First-principles data

[optB88-vdW] hexagonal In₂ZnPt (No. 194): calculated energy gap = 0.00 eV